a Ga vacancy with added 2 H near the interface of amorphous HfO2 on amorphous InGa3Zn2O8, 3.0 Å into the amorphous InGa3Zn2O8 from interface 1 | r2SCAN meta-GGA (remark: one site in one model; a metastable level in HSE06; the glass itself may hold the carrier; the passivant doesn't stay bonded at the defect; includes a wider rearrangement of the stack; an unsure charge correction; the same calculation in HSE06 missed its lab check) | (+2/+1) charge transition level above the VBM of amorphous InGa3Zn2O8 1.31 eV | (+1/0) charge transition level above the VBM of amorphous InGa3Zn2O8 1.10 eV
near-interface Ge_Ga plus H in an a-Al2O3/a-InGa3Zn2O8 stack, 2.1 Å into the a-InGa3Zn2O8 from interface 1 | TASK (remark: one site in one model; the glass itself may hold the carrier; includes a wider rearrangement of the stack; the same calculation in HSE06 missed its lab check) | (+2/0) charge transition level above the VBM of amorphous InGa3Zn2O8 2.12 eV